DFT results

formula & case & theory & B-O distance (bond to the leaving group) [Å] & magnitude of the imaginary frequency [cm-1] \\
\hline
second transition state in the aqueous cleavage of the B-O bond of B(OH)F-OSi(OH)3 (a cluster model of borosilicate glass) by OH⁻ with N(CH3)4⁺ & 3 further explicit waters, etchant at 1 mol/L, its parts already together, associative path; at this point: B-O breaks & B3LYP-D4/C-PCM & 2.240 & 146 \\